Computed values

- MnS$_3$Sn$_2$ [Pnma, no. 62]: r2SCAN+rVV10 calculated least direct gap 0.70 eV, calculated band gap with spin-orbit coupling 0.67 eV
- Cu6NbO8 [F222]: r2SCAN+U mean Bader charge (Cu) 1.05 e, mean Bader charge (Nb) 2.88 e, mean Bader charge (O) -1.14 e
- Br$_4$IRbTi [C2/m, no. 12]: r2SCAN+rVV10 electrons per atom (filled shells, Br 4p) 5.4, band centre from the valence band top (filled shells, Br 4p) -2.08 eV
- KPaPtS$_3$ [Cmcm, no. 63]: r²SCAN electron mass (along a) 3.8 m_e
- F$_8$InPu$_2$ [Cm, no. 8]: r²SCAN nearest neighbours (Pu–F) 2.29 Å, nearest neighbours (In–F) 2.73 Å
- Br$_2$ILi$_2$Rb [P2$_1$/m, no. 11]: r2SCAN+rVV10 electron mass (along b) 0.36 m_e, electron mass (at 15° from [10−1]) 0.38 m_e, electron mass (at 10° from [101]) 0.39 m_e
- AuVZn [Cmcm, no. 63]: r²SCAN mean Bader charge (V) 0.82 e, mean Bader charge (Au) -1.00 e, mean Bader charge (Zn) 0.18 e
- F$_3$KO$_2$W [Imma, no. 74]: r²SCAN calculated least direct gap 4.59 eV, calculated band gap with spin-orbit coupling 4.44 eV